Calculated properties

r2SCAN+rVV10 run on SrO (100) with a Ta2B (001) overlayer finished: minimum atom–atom distance between film and substrate = 2.14 Å, interface dipole (ID) = 4.57 eV
r2SCAN+rVV10 run on In2Se3 (10-10) with a ScPt3 (110) overlayer finished: minimum atom–atom distance between film and substrate = 2.46 Å, interface dipole (ID) = -0.0524 eV
r2SCAN+rVV10 run on Fm-3m LiF(100) on P-3m1 Ge2As2Te5(0001) finished: work of separation = 0.218 J/m2, minimum atom–atom distance between film and substrate = 3.29 Å, interface dipole (ID) = 0.0292 eV
r2SCAN with hybrid band edges run on a-Al0.8Zr0.2O1.6 deposited on GaN (remark: a learned potential made the glass; this method failed a lab check: barrier for electrons) finished: conduction band offset (barrier for electrons) = 2.54 eV